Computed values

V2WSi3Ge3 (space group C2) / r²SCAN / mass per unit volume: 7.909 g/cc / mean nearest-neighbor separation: 2.527 angstrom / lattice parameter along the a axis: 4.695 angstrom / lattice constant b: 8.113 angstrom / unit-cell edge length c: 6.481 angstrom / β angle of the conventional unit cell: 90.17 °
tetragonal Ca-Pd-Au compound CaPd2Au4 (space group #139), (101)-oriented surface, 12.7 Å film / HSE12s (remark: doubtful) / average DOS within approximately ±0.2 eV of the Fermi level: 0.202 states/eV per atom
Sc3GeN2 (space group P63/mmc), C substituting for N, 1 in 12 / HSE06 / ΔE_sub: 2.4 eV
monoclinic Ge2 O6 V1 (space group #15), (001)-oriented surface, 10.4 Å film / r²SCAN / average DOS within approximately ±0.2 eV of the Fermi level: 0.200 states/eV per atom / spin polarisation in the vicinity of the Fermi level: 100 % / maximum local spin moment: 1.269 Bohr magnetons
rhombohedral Ba-Zn-Al compound Ba2ZnAl (space group #160), In_Al center, 1 in 7 / r²SCAN / average DOS within approximately ±0.4 eV of the Fermi level: 0.975 states/eV per atom
tetragonal iron aluminum silicide Fe4Al3Si (space group #123), (110)-oriented surface, 7.9 Å film / PBEsol / average DOS within approximately ±0.2 eV of the Fermi level: 0.952 states/eV per atom / spin polarisation in the vicinity of the Fermi level: -48.45 % / maximum local spin moment: 1.976 Bohr magnetons
trigonal Mn-Ir-Al compound MnIr3Al2 (space group #164), (10-10)-oriented surface, 11.0 Å film / optB88-vdW / WF: 4.7 eV
cubic Ca-Mg-Ag-Ga compound CaMgAgGa (space group #216) / LDA / average DOS within approximately ±0.2 eV of the Fermi level: 0.487 states/eV per atom / ⟨v_F⟩: 7.373 10⁵ m/s
Cs2PtP2 (space group C2/c), C substituting for P, 1 in 12 / SOGGA11 (remark: doubtful: it includes the strain energy of another functional's geometry) / ΔE_sub: 3.4 eV
monoclinic ordered Mg2.5Zn0.5In (space group #12), Zn_In (q = 0) center, 32-atom cell / r²SCAN / average DOS within approximately ±0.4 eV of the Fermi level: 0.362 states/eV per atom
tetragonal AgBiW2O8 (silver bismuth tungstate) (space group #82) / DD-RSH-CAM / calculated largest eigenvalue gap in the neighborhood of the Fermi level: 5.021 eV / calculated energy gap between occupied and unoccupied states: 5.021 eV
monoclinic ordered CsCu3STe0.5Se0.5 (space group #8) / LDA (remark: doubtful: it includes the strain energy of another functional's geometry) / enthalpy of formation: -0.3 eV per atom
rhombohedral CoSe (cobalt(II) selenide) (space group #166), 2D slab, 2 layers / r²SCAN+rVV10 / average DOS within approximately ±0.2 eV of the Fermi level: 0.853 states/eV per atom
trigonal Ge2 K2 O7 Pb2 (space group #147), V_O (q = 0) center (2-fold site), 26-atom cell, from the pure elements / r²SCAN+D3(BJ) (remark: doubtful: it includes the strain energy of another functional's geometry) / formation energy E_f: 3.8 eV
monoclinic ordered In0.5Ga0.5S0.5Se0.5 (space group #12) / r²SCAN+D3(BJ) / lattice parameter along the a axis: 10.68 angstrom / lattice constant b: 3.851 angstrom / unit-cell edge length c: 10.12 angstrom
triclinic Al1 As4 Ga3 In2 Sb2 (space group #1) / optB88-vdW (remark: doubtful: it includes the strain energy of another functional's geometry) / enthalpy of mixing ΔH_mix from the Cm end members InAl2As2Sb and InGa2As2Sb: -1.461 meV per atom